Computed values

* gas-phase reaction ReO₂H⁻ → ReO₂ + H⁻: ωB97M-V//ωB97X-D3(BJ) (remark: not checked against measurements) D(0 K) 5.16 eV
* gas-phase dissociation GeMe3(OMe)⁺ → GeMe2(OMe)⁺ + CH3: ωB97M-V//ωB97X-D3(BJ) (remark: not checked against measurements) D(0 K) 0.83 eV
* unimolecular decomposition GeCl₄⁻ → Cl + GeCl₃⁻ in vacuum: ωB97M-V//ωB97X-D3(BJ) (remark: not checked against measurements) D(0 K) 1.82 eV
* the gas-phase dissociation ZnMe(nBu)⁺ → Zn(nBu) + CH3⁺: ωB97M-V//ωB97X-D3(BJ) (remark: not checked against measurements) D(0 K) 4.57 eV
* the gas-phase dissociation NEt2⁺ (rearranged) → CH3CH2NCH2 + CH3⁺, parent molecule: diethylaminyl radical: ωB97M-V//ωB97X-D3(BJ) (remark: not checked against measurements) D(0 K) 5.68 eV
* Cl loss from RuHCl⁺ to give RuH⁺ in the gas phase: ωB97M-V//ωB97X-D3(BJ) (remark: not checked against measurements; a ground state's spin is unsure) D(0 K) 3.21 eV
* gas-phase reaction InO₂⁻ → InO + O⁻: ωB97M-V//ωB97X-D3(BJ) (remark: not checked against measurements) D(0 K) 4.31 eV
* the gas-phase dissociation AlH(OEt)⁺ → AlH⁺ + OEt: ωB97M-V//ωB97X-D3(BJ) (remark: not checked against measurements; a structure keeps a stray imaginary mode) D(0 K) 4.79 eV
* gas-phase dissociation Ru(Me-amd)2(CO)⁺ → Ru(Me-amd)2 + CO⁺, Me-amd: N,N'-dimethylacetamidinato: ωB97M-V//ωB97X-D3(BJ) (remark: not checked against measurements) D(0 K) 9.24 eV
* unimolecular decomposition LuBr₂⁻ → Br + LuBr⁻ in vacuum: ωB97M-V//ωB97X-D3(BJ) (remark: not checked against measurements) D(0 K) 5.33 eV
* the gas-phase dissociation Mg(EtCp)2⁺ → Mg(EtCp) + EtCp⁺: ωB97M-V//ωB97X-D3(BJ) (remark: not checked against measurements; a ground state's spin is unsure) D(0 K) 3.88 eV
* gas-phase dissociation Rh(EtCp)(C2H4)⁺ → Rh(C2H4) + EtCp⁺: ωB97M-V//ωB97X-D3(BJ) (remark: not checked against measurements; a ground state's spin is unsure) D(0 K) 4.65 eV
* neutral loss of TiHCl from rearranged gaseous TiH₂Cl⁺ yielding H⁺: ωB97M-V//ωB97X-D3(BJ) (remark: not checked against measurements) D(0 K) 8.54 eV
* formation of the F⁺ fragment ion from gaseous CF₃CO⁺ by neutral loss of CF₂CO, parent molecule: trifluoroacetyl radical: ωB97M-V//ωB97X-D3(BJ) (remark: not checked against measurements) D(0 K) 12.72 eV
* gas-phase reaction MgF(NH₂)⁻ → Mg(NH₂) + F⁻: ωB97M-V//ωB97X-D3(BJ) (remark: not checked against measurements) D(0 K) 3.09 eV
* the gas-phase dissociation HfCl2(OH)2⁺ → HfCl(OH)2⁺ + Cl: ωB97M-V//ωB97X-D3(BJ) (remark: not checked against measurements) D(0 K) 1.52 eV